Calculated properties

Compound; Symmetry; System; Functional; Ionization potential [eV]
trigonal MgInAlF₆(112̄0) surface; P312; top layer F, then F and F, from the bulk band edges; r²SCAN; 6.62